DFT results

crystal & symmetry & functional & result \\
\hline
Ga$_5$CoSc$_6$ & Cmmm & r²SCAN & mean Bader basin volume (Sc) 11.9 Å³; mean Bader basin volume (Co) 21.8 Å³; mean Bader basin volume (Ga) 25.1 Å³ \\
KCaVCl6 & P-31c & r2SCAN+U+rVV10 & mean Bader basin volume (K) 21.3 Å³; mean Bader basin volume (Ca) 13.2 Å³; mean Bader basin volume (V) 9.4 Å³; mean Bader basin volume (Cl) 33.8 Å³ \\
Bi$_2$AuSr$_2$ & C2/m & r2SCAN+rVV10 & mean Bader basin volume (Sr) 21.2 Å³; mean Bader basin volume (Au) 31.2 Å³; mean Bader basin volume (Bi) 42.1 Å³ \\
Ga$_2$Zn$_2$MgLa & P$\bar{3}$m1 & r²SCAN & mean Bader basin volume (La) 23.7 Å³; mean Bader basin volume (Mg) 6.4 Å³; mean Bader basin volume (Zn) 20.7 Å³; mean Bader basin volume (Ga) 24.0 Å³ \\
Rb3NaIrO4 & C2/c & r²SCAN & mean Bader basin volume (Rb) 27.8 Å³; mean Bader basin volume (Na) 9.5 Å³; mean Bader basin volume (Ir) 23.6 Å³; mean Bader basin volume (O) 17.4 Å³ \\
PtPdHf & P$\bar{3}$m1 & r²SCAN & mean Bader basin volume (Hf) 12.3 Å³; mean Bader basin volume (Pd) 17.4 Å³; mean Bader basin volume (Pt) 21.5 Å³ \\
In$_7$ZnBa$_2$ & P$\bar{4}$m2 & r²SCAN & mean Bader basin volume (Ba) 29.8 Å³; mean Bader basin volume (Zn) 23.3 Å³; mean Bader basin volume (In) 29.7 Å³ \\
Ga$_7$Cu$_5$Ca & Imm2 & r²SCAN & mean Bader basin volume (Ca) 13.0 Å³; mean Bader basin volume (Cu) 13.6 Å³; mean Bader basin volume (Ga) 16.0 Å³ \\
AlIn$_2$La & P4/mmm & r²SCAN & mean Bader basin volume (La) 23.3 Å³; mean Bader basin volume (In) 27.2 Å³; mean Bader basin volume (Al) 23.9 Å³ \\
AgTbBaTe$_3$ & Cmcm & r2SCAN+rVV10 & mean Bader basin volume (Ag) 22.1 Å³; mean Bader basin volume (Ba) 28.3 Å³; mean Bader basin volume (Tb) 18.2 Å³; mean Bader basin volume (Te) 41.3 Å³ \\
TaP$_4$S$_4$Cl$_5$ & P$\bar{1}$ & r2SCAN+rVV10 & mean Bader basin volume (Ta) 11.1 Å³; mean Bader basin volume (P) 19.0 Å³; mean Bader basin volume (S) 27.3 Å³; mean Bader basin volume (Cl) 30.5 Å³ \\
YLuTe$_3$ & C2 & r2SCAN+rVV10 & mean Bader basin volume (Lu) 15.7 Å³; mean Bader basin volume (Y) 16.2 Å³; mean Bader basin volume (Te) 45.3 Å³ \\
VSbO4 & I41md & r²SCAN & mean Bader basin volume (V) 8.0 Å³; mean Bader basin volume (Sb) 9.0 Å³; mean Bader basin volume (O) 12.2 Å³ \\
Al$_2$ZnPtY & I4mm & r²SCAN & mean Bader basin volume (Y) 16.1 Å³; mean Bader basin volume (Pt) 33.9 Å³; mean Bader basin volume (Zn) 23.1 Å³; mean Bader basin volume (Al) 9.6 Å³ \\
TaTlH$_2$Cl$_8$ & P$\bar{1}$ & r2SCAN+rVV10 & mean Bader basin volume (Tl) 32.3 Å³; mean Bader basin volume (Ta) 10.7 Å³; mean Bader basin volume (H) 3.8 Å³; mean Bader basin volume (Cl) 30.8 Å³ \\
RuNiLa & Imma & r²SCAN & mean Bader basin volume (La) 19.4 Å³; mean Bader basin volume (Ni) 14.7 Å³; mean Bader basin volume (Ru) 18.6 Å³ \\
CH$_3$KO$_4$S & P2$_1$/c & r2SCAN+rVV10 & mean Bader basin volume (K) 18.9 Å³; mean Bader basin volume (H) 6.0 Å³; mean Bader basin volume (C) 9.2 Å³; mean Bader basin volume (O) 15.7 Å³; mean Bader basin volume (S) 3.6 Å³ \\
Pb$_2$Na$_2$Ge$_2$O$_7$ & P$\bar{3}$ & r²SCAN & mean Bader basin volume (Na) 8.7 Å³; mean Bader basin volume (Pb) 24.8 Å³; mean Bader basin volume (Ge) 8.0 Å³; mean Bader basin volume (O) 16.5 Å³ \\
Ti$_{10}$Ge$_3$As$_3$ & P$\bar{6}$2m & r²SCAN & mean Bader basin volume (Ti) 11.8 Å³; mean Bader basin volume (Ge) 22.6 Å³; mean Bader basin volume (As) 22.8 Å³ \\
Fe$_2$Y$_2$B$_2$CN & P4mm & r²SCAN & mean Bader basin volume (Y) 12.9 Å³; mean Bader basin volume (Fe) 12.4 Å³; mean Bader basin volume (B) 7.9 Å³; mean Bader basin volume (C) 16.0 Å³; mean Bader basin volume (N) 14.3 Å³ \\
Zn$_3$Mg$_3$Ca$_2$Ge$_3$ & P$\bar{6}$2m & r²SCAN & mean Bader basin volume (Ca) 15.1 Å³; mean Bader basin volume (Mg) 7.0 Å³; mean Bader basin volume (Zn) 22.5 Å³; mean Bader basin volume (Ge) 35.5 Å³ \\
Ho(CH3ON)2(HCO2)3 & C2 & r²SCAN & mean Bader basin volume (N) 16.8 Å³; mean Bader basin volume (H) 4.6 Å³; mean Bader basin volume (Ho) 12.7 Å³; mean Bader basin volume (C) 6.3 Å³; mean Bader basin volume (O) 15.5 Å³ \\
rhombohedral boron carbide & - & r²SCAN & mean Bader basin volume (B) 6.8 Å³; mean Bader basin volume (C) 9.9 Å³ \\
Zr$_3$Sc & P6$_3$/mmc & r²SCAN & mean Bader basin volume (Sc) 13.6 Å³; mean Bader basin volume (Zr) 26.8 Å³ \\
BaSc2Se4 & Pnma & r2SCAN+rVV10 & mean Bader basin volume (Ba) 25.6 Å³; mean Bader basin volume (Sc) 10.9 Å³; mean Bader basin volume (Se) 33.0 Å³ \\
TiSi2-type Al$_2$Ru & - & r²SCAN & mean Bader basin volume (Ru) 28.3 Å³; mean Bader basin volume (Al) 6.4 Å³ \\
Ti2Nb5Ru & Pbam & r²SCAN & mean Bader basin volume (Ti) 11.3 Å³; mean Bader basin volume (Nb) 18.4 Å³; mean Bader basin volume (Ru) 21.5 Å³ \\
Pt4Cu15Au & P4/mmm & r²SCAN & mean Bader basin volume (Pt) 17.7 Å³; mean Bader basin volume (Cu) 10.9 Å³; mean Bader basin volume (Au) 17.9 Å³ \\
C$_{12}$H$_{12}$N$_2$O$_8$U & P$\bar{1}$ & r2SCAN+rVV10 & mean Bader basin volume (N) 15.2 Å³; mean Bader basin volume (H) 4.5 Å³; mean Bader basin volume (U) 14.4 Å³; mean Bader basin volume (C) 8.9 Å³; mean Bader basin volume (O) 16.5 Å³ \\
Cs2Sr2NpS6 & C2/m & r2SCAN+rVV10 & mean Bader basin volume (Cs) 38.4 Å³; mean Bader basin volume (Sr) 19.1 Å³; mean Bader basin volume (Np) 17.3 Å³; mean Bader basin volume (S) 35.0 Å³ \\
Ca2Pd3Pt & R-3m & r²SCAN & mean Bader basin volume (Ca) 13.4 Å³; mean Bader basin volume (Pd) 20.6 Å³; mean Bader basin volume (Pt) 23.8 Å³ \\
In$_2$BaSb$_2$ & P6$_3$/mmc & r2SCAN+rVV10 & mean Bader basin volume (Ba) 29.4 Å³; mean Bader basin volume (In) 30.1 Å³; mean Bader basin volume (Sb) 43.5 Å³ \\